Simulation summary

At the r2SCAN level, B4Hf3Pb2 in P-6m2 shows an enthalpy of formation of -0.68 eV atom⁻¹. According to r2SCAN, silver has an enthalpy of formation of 0.00 eV atom⁻¹. At the r2SCAN+rVV10 level, AgCdHgTe3 in C2/m shows an enthalpy of formation of -0.16 eV atom⁻¹. According to r2SCAN, Al4Ni3O9 in Cm has an enthalpy of formation of -2.48 eV atom⁻¹. According to r2SCAN, Al4Ca7Ge6 in Amm2 has an enthalpy of formation of -0.60 eV atom⁻¹. At the optB86b-vdW level, ruthenium(II) bromide in P-3m1 shows an enthalpy of formation of -0.07 eV atom⁻¹. At the r2SCAN level, Sr4NiFeGe2O12 in P4/mmm shows an enthalpy of formation of -2.24 eV atom⁻¹. According to r2SCAN, BaO4Pt2 in P-1 (NSP calculation) has an enthalpy of formation of -1.35 eV atom⁻¹. According to r2SCAN+rVV10, AgNdTe2 in P-421m has an enthalpy of formation of -1.08 eV atom⁻¹. At the HSE06 level, B3Ba6O9Sb in I4/mcm shows an enthalpy of formation of -2.64 eV atom⁻¹. According to HSE06, Cs2GeSe2Te in C2/m has an enthalpy of formation of -0.92 eV atom⁻¹. At the r2SCAN level, Al2As3Ga in Cc shows an enthalpy of formation of -0.56 eV atom⁻¹. At the PBEsol level, Fe3Co3As in R-3m shows an enthalpy of formation of 0.05 eV atom⁻¹. According to r2SCAN, O3SbSr in P21/c has an enthalpy of formation of -2.20 eV atom⁻¹. According to r2SCAN+U, CrGe7Ni8O48Te8 in P1 has an enthalpy of formation of -1.43 eV atom⁻¹. According to r2SCAN, HgTe4Zn3 in I-42m has an enthalpy of formation of -0.47 eV atom⁻¹.